Simulation summary

Br<sub>C</sub> in diamond (C) (charge state +1) was studied in hybrid DFT (HSE06) (remark: from a small supercell, whose images affect the defect strongly; the force constants are rough), where its on-site IFC of Br (softest axis) equals 32.3 eV/Å², its Br self-force constant in the principal direction of intermediate stiffness equals 42.5 eV/Å² and its maximum principal value of the onsite force-constant tensor Φ<sub>ii</sub> of the bromine atom equals 42.5 eV/Å².

Br<sub>C</sub> in 4H-SiC (polytype 4H, h site of the C sublattice, defect charge +3) was studied in DFT (PBEsol) (remark: from a small supercell, whose images affect the defect strongly), where its on-site IFC of Br (softest axis) equals 13.6 eV/Å², its Br self-force constant in the principal direction of intermediate stiffness equals 13.8 eV/Å² and its maximum principal value of the onsite force-constant tensor Φ<sub>ii</sub> of the bromine atom equals 13.8 eV/Å².